Task: estimate the r²SCAN-L result for Ta₃Nb₄Co₆ in R3̄m.
Answer: calculated energy band gap 0.00 eV

Task: estimate the HSE06 result for CsPbI3 in Cmcm.
Answer: calculated energy band gap 3.09 eV

Q: What does HSE06 give for Mg₂NiAl in P6₃/mmc?
A: The calculated energy band gap is 0.00 eV.

Task: estimate the GW (G0W0 from r²SCAN) result for C₄H₅NO₄S in P1̄ (+2% biaxial strain in the (100) plane).
Answer: calculated energy band gap 6.59 eV